DFT results

| Crystal | Symmetry | Case | Functional | Remark | Result |
|---|---|---|---|---|---|
| Hg2SSe | P3m1 | Al substituting for Hg (next to 1 S and 3 Se), 1 in 16 | AM05 | - | calculated HOMO-LUMO gap 0.000 eV |
| BiSbTe3 | Cm | neutral Bi-on-Te antisite (site 2 of 9), 40-atom cell | LDA | - | calculated HOMO-LUMO gap 0.000 eV |
| GeSi$_{3}$ | P$\bar{4}$m2 | - | GFN1-xTB (tight binding) | - | calculated HOMO-LUMO gap 0.143 eV |
| Sn$_{2}$SbCl | R$\bar{3}$m | - | HSE06 | - | calculated HOMO-LUMO gap 0.046 eV |
| Mo3TlTe3 | P63/m | In substituting for Tl, 1 in 4 | LDA | - | calculated HOMO-LUMO gap 0.000 eV |
| cubic RuTe$_{2}$ | - | - | LDA | - | calculated HOMO-LUMO gap 0.111 eV |
| Ag$_{7}$CuO$_{4}$ | R$\bar{3}$m | Ag$_{\mathrm{i}}^{0}$, 24-atom cell | PBEsol | - | calculated HOMO-LUMO gap 0.000 eV; calculated maximum bandgap in the neighbourhood of the Fermi energy 0.208 eV |
| TlSe | I4/mcm | S substituting for Se, 1 in 16 | LDA | - | calculated HOMO-LUMO gap 0.000 eV |
| Zr$_{2}$Hf$_{2}$Si$_{4}$Se$_{3}$S | Cm | - | r²SCAN+rVV10 | - | calculated HOMO-LUMO gap 0.000 eV |
| rocksalt PbTe | Fm$\bar{3}$m | V$_{\mathrm{Te}}^{0}$, 32-atom cell | revPBE | doubtful: the step to a band edge, which was taken from another method's bands, may not hold here | calculated HOMO-LUMO gap 0.187 eV |
| laitakarite (Bi$_{4}$Se$_{3}$) | R$\bar{3}$m | V$_{\mathrm{Se}}^{0}$ (3-fold site), 28-atom cell | PBEsol+D3(BJ) | - | calculated HOMO-LUMO gap 0.000 eV |
| Ga3AlN2P2 | P3m1 | O substituting for N (next to 3 Al and 1 Ga), 1 in 8 | PBEsol | - | calculated HOMO-LUMO gap 0.000 eV |
| MoWTe$_{4}$ | P$\bar{6}$m2 | Cl$_{\mathrm{Te}}$ (next to 3 Mo), 1 in 16 | rev-vdW-DF2 | - | calculated HOMO-LUMO gap 0.000 eV |
| In3AsSb2 | Imm2 | - | PBEsol+D3(BJ) | - | calculated HOMO-LUMO gap 0.000 eV |
| bixbyite Mn$_{2}$O$_{3}$ | Ia$\bar{3}$ | V$_{\mathrm{Mn}}^{0}$ (site 1 of 2), 40-atom cell | PBEsol | - | calculated HOMO-LUMO gap 0.133 eV |
| In$_{6}$NP$_{5}$ | P2 | V$_{\mathrm{P}}^{0}$ (site 1 of 3), 24-atom cell | PBE | - | calculated HOMO-LUMO gap 0.000 eV |